Simulation summary

1. Ga3Al2N3Sb2 in #160: HISS volume 16.7 A^3/atom
2. HfTiN2S in #107: AM05 heat of formation -1.59 eV per atom
3. ZrVCSi in #164: optB88-vdW heat of formation -0.62 eV per atom
4. Ta3In in #223, at 6 gigapascals: MACE-MPA-0 (machine-learned potential) (remark: without LO-TO splitting) highest-frequency Γ mode without LO–TO splitting 87 cm-1
5. BaPdP in #194, lattice fixed to that of BaCuP: r2SCAN ρ × λ parallel to the c axis 90.13 10⁻¹⁶ Ω m²
6. Y3Au2In in #123, +2% (100) biaxial strain, out-of-plane dimension fixed: PET-OMat-S (machine-learned potential) (remark: without LO-TO splitting) highest-frequency Γ mode without LO–TO splitting 146 cm-1
7. NaBiHf2O6 in Imm2, +1% uniaxial strain along [001]: GW (G0W0 from r2SCAN) calculated band-gap energy 4.42 eV
8. Zr3S4Te2 in #164, at 3 gigapascals: rVV10 (remark: without LO-TO splitting) highest-frequency Γ mode without LO–TO splitting 324 cm-1